compound & case & theory & remark & result \\
\hline
bare W(110) & N atom (bonded to 2 C and Si, and to W of the surface; one of 2 alike) of intact adsorbed SiMe2(NMe2)2, coverage 0.88 per nm² & RPBE ΔSCF on r²SCAN+rVV10 geometries & its lab check passed, but had no case like this; at best metastable, as a reacted form is lower & Fermi-referenced N 1s XPS binding energy calibrated to a single measured peak 399.87 eV \\
unsupported 4-cation-layer Hf₀.₅Zr₀.₅O₂ (110) slab cleaved from the tetragonal P42/nmc phase & indexed on a 3.6 × 3.6 × 5.2 Å cell, Hf and Zr in alternate planes, in-plane lattice relaxed, with areas as cut, bare, held to its symmetry & LDA on r²SCAN+rVV10 geometries & not checked against measurements; keeps its phase only while its symmetry is held & specific surface energy (mean of both faces) 2.22 J m-2; energy with respect to the bulk monoclinic (P21/c) phase 993.9 meV per cation; absolute electrostatic potential energy difference between the vacuum regions on either side of the slab 0.00 eV \\
8-formula-unit CaTiO₃ perovskite supercell with 2 Y substituted for Ca and 2 Al for Ti & one stress-free quasi-random supercell, space group: P1, pseudocubic axes: a ≤ b ≤ c, single domain, temperature: 0 K, strain: fixed & r²SCAN+rVV10 with PBEsol's Born charges and ε∞ & this method missed its lab check; the perovskite cell's tilts and polarity may come from its cation order; the cell is polar, so this may be a frozen ferroelectric's response; r2SCAN+rVV10 overestimates undoped CaTiO3's permittivity & minimum principal static relative permittivity 59.9; intermediate principal static dielectric constant 63.6; static dielectric constant ε_s (largest principal component) 74.9 \\
an isolated pair of neutral Ni and Tc atoms & lowest electronic state found, spin-unrestricted & scalar-relativistic r²SCAN & - & ⟨S²⟩ at 1.3 Å 3.85; ⟨S²⟩ at 1.4 Å 3.77; ⟨S²⟩ at 1.5 Å 3.76; ⟨S²⟩ at 1.6 Å 8.78; ⟨S²⟩ at 1.8 Å 8.81; ⟨S²⟩ at 2 Å 8.84 \\